Computed values

Compound & System & Method & Remark & Result \\
\hline
Si(001)-2×1 surface without adsorbates & band of the twist of GeH2 bonded to Ge and Si (one mode per cell) at the reacting site after the step Ge2H6(g) → Ge2H5* + H* (at neighbouring atoms of two dimers in one row (bare Si and bare Si)), 2.4 nm² per periodic cell & rev-vdW-DF2 & not checked against measurements; the product may have lower forms & infrared band strength per cell for out-of-plane polarisation 0.1 km/mol \\
amorphous SiO2 with 4.1 OH/nm² & band of the bend of OH bonded to Si (mixed with the Si-O stretch of OH bonded to Si; motion of the slab's own bonds; the lower in wavenumber of 2 such; one mode per cell) at the reacting site before the step O-H* + Si2Cl6 → O-Si(SiCl3)Cl2* + HCl (SiCl3 = trichlorosilyl), 1.5 nm² per periodic cell & rev-vdW-DF2 & not checked against measurements; one small patch, and a learned potential made the glass; less sure, as it couples to atoms that were held & infrared band strength per cell for out-of-plane polarisation 20 km/mol \\
otherwise hydrogen-covered (0001) face of 4H-SiC & band of the Si-H stretch of SiH bonded to three C (one mode per cell) at the reacting site before the step Cl* + H* → HCl(g) (at two neighbouring top atoms (Si-Cl and Si-H)), 1.0 nm² per periodic cell & PBEsol & not checked against measurements & infrared band strength per cell for out-of-plane polarisation 8.9 km/mol \\
NH2/NH-terminated β-Si3N4(0001) (6.0 NH2 nm⁻², 6.0 NH nm⁻²) & band of the bend of NH bonded to two Si (the highest in wavenumber of 4 such; one mode per cell) at the reacting site after the step N-HfCl3* + NH3 → N-HfCl2(NH2)* + HCl (earlier: HfCl4 binds at N-H and loses Cl as HCl), 1.5 nm² per periodic cell & PBEsol & not checked against measurements; the product may have lower forms; rough, from few k-points & infrared band strength per cell, summed over the two in-plane axes 350 km/mol \\
hydroxylated (-111) surface of monoclinic HfO2 with 2.3 terminal OH/nm² and 2.3 bridging OH/nm² & band of the symmetric Hf-O stretch of OH bonded to two Hf (mixed with the symmetric Hf-O stretch of O bonded to two Hf; skeletal bend at Hf bonded to two Cl and three O; one mode per cell) at the reacting site before the step (O)2HfCl2* + H2O → (O)2HfCl(OH)* + HCl (earlier: HfCl4 binds at O-H and loses Cl as HCl, then the grafted group loses Cl as HCl to another O-H), 1.3 nm² per periodic cell & PBEsol & not checked against measurements; less sure, as it couples to atoms that were held; rough, from few k-points & infrared band strength per cell, summed over the two in-plane axes 120 km/mol \\
hydroxylated α-Al2O3(0001), with 15.3 bridging OH per nm² & band of the skeletal bend at Al bonded to six O (mixed with the Hf-O stretch of O bonded to two Al and Hf; Al-O stretch of O bonded to two Al and Hf; one mode per cell) at the reacting site before the step O-H* + O-HfCl3* → (O)2HfCl2* + HCl (earlier: HfCl4 binds at O-H and loses Cl as HCl), 1.4 nm² cell & PBEsol & not checked against measurements; rough, from few k-points & infrared band strength per cell, summed over the two in-plane axes 350 km/mol \\